{"formula": "PaAsTe", "sg": "P4/nmm", "xc": "r2SCAN meta-GGA", "formation energy [eV/atom]": -1.0}
{"formula": "rhombohedral Ir3Te4", "sg": "R-3m", "case": "(11-20) in-plane biaxial strain of +1.6%, no out-of-plane cell relaxation", "xc": "PET-OMat-S (machine-learned potential)", "strain energy [meV atom⁻¹]": 4.272, "half-trace of the in-plane stress tensor (compression negative) [GPa]": 1.690}
{"formula": "rhombohedral NaFeBi2O6", "sg": "R3", "xc": "PET-OMat-S (machine-learned potential)", "lowest optical phonon frequency at Γ (imaginary shown as negative) [cm⁻¹]": 107.5}
{"formula": "orthorhombic C2Si3", "sg": "Imma", "case": "at 4.5 GPa", "xc": "HSE06 hybrid DFT", "remark": "doubtful", "electronic density of states near the Fermi level (within about 0.2 eV) [states/eV per atom]": 0.104}
{"formula": "tetragonal Ti2CrIr2NiAl2", "sg": "P-4m2", "xc": "DFT-LDA", "remark": "without LO-TO splitting", "highest optical phonon frequency at Γ [cm⁻¹]": 362}
{"formula": "monoclinic ordered Mg0.5Cd0.25Zn0.25S", "sg": "Cm", "case": "at 1.5 GPa", "xc": "DFT (PBEsol)", "average electron effective mass [m₀]": 0.19}
{"formula": "tetragonal BaMn2PSb", "sg": "I4mm", "case": "moments aligned ferromagnetically", "xc": "DFT-LDA", "net magnetic moment μ [μB/atom]": 0.6}
{"formula": "monoclinic La2Co2PbGe3Si2", "sg": "Cm", "xc": "MACE-MPA-0 (machine-learned potential)", "cell volume per atom [Å3/atom]": 20}
{"formula": "orthorhombic Ca2Ir2In", "sg": "Immm", "xc": "r2SCAN meta-GGA", "density [g/cm3]": 8.709, "average nearest-neighbor distance ⟨d_NN⟩ [Å]": 2.769, "a-axis lattice constant [Å]": 4.304, "b-axis length [Å]": 5.840, "cell length c [Å]": 8.792, "In-site bond length averaged over the 4 nearest neighbours [Å]": 2.725}
{"formula": "Zr4ZnC2Bi", "sg": "P-6m2", "case": "+2% biaxial strain in the (10-10) plane", "xc": "DFT (PBEsol)", "cell volume per atom [Å3/atom]": 18}
{"formula": "trigonal KGeBiI6", "sg": "P312", "xc": "DFT (PBEsol)", "average electron effective mass [m₀]": 0.47}
{"formula": "MgTiPt6", "sg": "P4/mmm", "xc": "PET-OMat-S (machine-learned potential)", "remark": "without LO-TO splitting", "highest optical phonon frequency at Γ [cm⁻¹]": 278}